Q: What does vdW-DF-cx give for the (110) cubic Al<sub>2</sub>NiPt surface (Fm-3m) (10.5 Å thick layer)?
A: The density of electronic states g(E) within roughly 0.2 eV on either side of the Fermi level is 0.460 states/eV per atom.

Q: What does DFT-r2SCAN give for orthorhombic CoNi<sub>3</sub>Ti<sub>4</sub> (Amm2)?
A: The ΔE<sub>f</sub> is -0.4 eV atom⁻¹.

Q: What does PBEsol+DMFT give for CoSeS (P213)?
A: The calculated energy gap is 0.0 eV.

Task: estimate the DFT (LDA) result for the (100) surface of ScZr2Co (Pnma) (6.2 Å film) (remark: doubtful: it includes the strain energy of another functional's geometry).
Answer: surface formation energy 2.0 J/m2

Q: What does DFT-r2SCAN give for the (100) tetragonal CuPtSc surface (I4mm) (5.0 Å thick layer) (remark: doubtful)?
A: The density of electronic states g(E) within roughly 0.2 eV on either side of the Fermi level is 0.764 states/eV per atom.

Q: What does MACE-MPA-0 (machine-learned potential) give for orthorhombic ordered SrSe<sub>0.75</sub>Te<sub>0.25</sub> (Pmmm)?
A: The Voigt–Reuss–Hill shear modulus is 25.40 GPa, the Hill Young's modulus E<sub>H</sub> is 62.30 GPa, the highest Γ-point phonon frequency of the simulation cell is 152.1 cm^-1, the ν (Hill average) is 0.227, the v<sub>L</sub> (polycrystal) is 3.991 km s⁻¹ and the S-wave velocity of the polycrystalline material is 2.373 km s⁻¹.

Q: What does DFT-HSE06 give for the (001) orthorhombic Fe<sub>3</sub>N<sub>2</sub> surface (Pnma) (11.0 Å thick layer)?
A: The work function is 4.3 eV.

Task: estimate the DFT-PBEsol result for the (100) tetragonal AsBaHMg surface (P4/nmm) (11.0 Å thick layer).
Answer: CBM depth below vacuum 2.4 eV

Task: estimate the DFT-r2SCAN result for a neutral O vacancy in Y3AlO (Pm-3m) (40-atom cell).
Answer: mean outward displacement of first-shell atoms from the defect site 0.006 angstrom and largest displacement of a host atom 0.007 angstrom

Q: What does DFT-PBEsol give for a neutral I-on-Cl antisite in In4ClI3 (Cmmm) (32-atom cell, from the pure elements) (remark: doubtful: the cell's symmetry or starting geometry may have kept it from a lower structure)?
A: The formation energy is 0.3 eV.

Q: What does DFT-r2SCAN give for Ba incorporated on the Ca sublattice in tetragonal CaNbRh (P4/nmm) (on 1 of 8 sublattice sites)?
A: The density of electronic states g(E) within roughly 0.4 eV on either side of the Fermi level is 0.675 states/eV per atom.

Q: What does DFT-PBEsol give for Ga incorporated on the Al sublattice (11-fold site) in hexagonal Al<sub>3</sub>Ir (P6<sub>3</sub>/mmc) (4.17% Ga doping)?
A: The density of electronic states g(E) within roughly 0.4 eV on either side of the Fermi level is 0.225 states/eV per atom.

Q: What does N12 give for a neutral C-site vacancy (site 5 of 7) in monoclinic C<sub>7</sub>Hf<sub>3</sub>Nb<sub>3</sub>Ta (Cm) (42-atom supercell, elemental reference states) (remark: doubtful: it includes the strain energy of another functional's geometry)?
A: The formation energy is 0.3 eV.

Task: estimate the r2SCAN+rVV10 result for Sn incorporated on the Si sublattice in orthorhombic CaGaLaSi (Amm2) (on 1 of 7 sublattice sites).
Answer: substitution energy -0.1 eV

Q: What does DFT (LDA) give for the (100) tetragonal Si<sub>2</sub>TiZr<sub>2</sub> surface (P4/mbm) (10.2 Å thick layer)?
A: The density of electronic states g(E) within roughly 0.2 eV on either side of the Fermi level is 1.135 states/eV per atom.

Q: What does DFT-HSE06 give for the (110) tetragonal AuIr<sub>2</sub>Zn<sub>3</sub> surface (P4/mmm) (8.7 Å thick layer) (remark: doubtful: it includes the strain energy of another functional's geometry)?
A: The surface formation energy is 1.6 J/m2.

Task: estimate the DFT (LDA) result for a (110) film of LaSb (around 15 angstroms thick, outermost lanthanum swapped out for lutetium).
Answer: density of electronic states g(E) within roughly 0.2 eV on either side of the Fermi level 0.584 states/eV per atom

Task: estimate the DFT-PBEsol result for a neutral Ge-site vacancy (next to 3 Ge and 1 Sn) in monoclinic ordered Sn<sub>0.4</sub>Ge<sub>0.6</sub> (Cm) (periodic cell with 30 atoms) (remark: doubtful: a label or description may not fit the structure that was computed).
Answer: mean outward displacement of first-shell atoms from the defect site -0.514 angstrom and largest displacement of a host atom 2.305 angstrom

Q: What does DFT-r2SCAN give for the (100) monoclinic PbSe<sub>5</sub>Sn<sub>4</sub> surface (C2/m) (18.3 Å thick layer) (remark: doubtful: the cells may differ in a second way, such as a distortion that only some of them made, so their differences needn't come from the stated change)?
A: The CBM depth below vacuum is 4.4 eV.

Task: estimate the DFT-PBEsol result for neutral interstitial N in monoclinic La<sub>2</sub>Sn<sub>5</sub> (P2/m) (periodic cell with 28 atoms).
Answer: density of electronic states g(E) within roughly 0.4 eV on either side of the Fermi level 0.511 states/eV per atom

Q: What does DFT-HSE06 give for the (100) surface of Ti2TaW2Mo4 (C2/m) (6.4 Å film)?
A: The calculated energy gap is 0.0 eV.

Task: estimate the PBEsol+SOC result for orthorhombic B<sub>2</sub>FeMnW (Cmmm).
Answer: density of electronic states g(E) within roughly 0.4 eV on either side of the Fermi level 0.787 states/eV per atom, max. atomic spin moment m<sub>s</sub> 1.349 Bohr magnetons, maximum absolute local orbital moment 0.034 Bohr magnetons and energy of mixing ΔE<sub>mix</sub> (reference states: Mn<sub>2</sub>FeB<sub>2</sub> and W<sub>2</sub>FeB<sub>2</sub>, both in space group P4/mbm) 22.39 meV atom⁻¹

Task: estimate the DFT-r2SCAN result for monoclinic AsBaCuOSr (Pm).
Answer: volume per atom 23 Å³ per atom

Task: estimate the DFT-PBEsol result for a neutral Sc-on-Sn antisite (site 2 of 2) in ScCoSn4 (Fmmm) (24-atom cell, from the pure elements).
Answer: formation energy -0.6 eV